First-principles data

## monoclinic HfO2 (No. 14), C at an interstitial site, total magnetization (μB): 1 for q = +3, 0 for q = +2, metastable minimum for q = +3
HISS results
remark: one charge is never the lowest (negative U); such values missed their lab check
luminescence band width at 0 K for capture of an electron by the defect with charge +3: 0.66 eV